Within G0W0@ωB97X-D3(BJ)//ωB97X-D3(BJ), gaseous Mo(vtms)(CO)5 (name: pentacarbonyl(vinyltrimethylsilane)molybdenum) (remark: not checked against measurements) is found to have a binding energy of occupied level 13 counted down from the HOMO, degenerate levels counted once of 15.3 eV, a binding energy of occupied level 14 counted down from the HOMO, degenerate levels counted once of 15.3 eV, a binding energy of occupied level 15 counted down from the HOMO, degenerate levels counted once of 15.7 eV, a binding energy of occupied level 16 counted down from the HOMO, degenerate levels counted once of 15.9 eV, a binding energy of occupied level 17 counted down from the HOMO, degenerate levels counted once of 16.0 eV and a binding energy of occupied level 18 counted down from the HOMO, degenerate levels counted once of 16.5 eV.
Gd in place of Zr at the 180° domain wall on (100) in polar orthorhombic (Pca21) ZrO2 (with the tetragonal pattern kept and the polar layers in register, charge -1, defect at (0, 0, 0) of the non-polar parent's cell, one defect per 51 Å² of wall, wall moving with oxygen staying in its cation tetrahedron) was studied in r²SCAN on r²SCAN+rVV10 geometries (remark: not checked against measurements; the fixed cell favours places midway through a step; depends on the cell's width; uncorrected for its images' field, which can attract the wall), where its maximum cumulative energy rise as the domain wall passes the defect, easier direction equals 0.268 eV and its overall energy barrier for the domain wall to pass the defect, harder direction equals 0.272 eV.
an isolated Co adatom on a 1T-PtS2 monolayer was studied in r²SCAN+rVV10 (remark: may depend on the cell and k-mesh), where its shortest distance to an S atom at the transition state of the lowest-barrier hop equals 2.18 Å, its z_TS − z_top(clean) for the lowest-barrier hop equals 1.29 Å, its QTAIM (Bader) charge at the saddle point of the lowest-barrier hop equals 0.66 e and its magnitude of the Hirshfeld atomic spin population N↑ − N↓ of the adatom at the easiest hop's saddle point equals 2.06 μ_B.
the second transition state in the aqueous oxidation of the Ge-Ge bond of GeH(OH)2-GeH3 (a cluster model of germanium) by H2O2 with NH3 (3 further explicit waters, etchant at 1 mol/L, its parts already together, multistep oxidation; at this point: Ge-O forms, Ge-Ge breaks, O-O breaks and H transfer) was studied in ωB97M-V/SMD//B3LYP-D4, where its WBI(Ge–Ge_leaving) equals 0.61, its intrinsic atomic orbital partial charge on the central germanium atom equals 1.20 e and its partial charge on the leaving germanium from intrinsic atomic orbital analysis equals 0.20 e.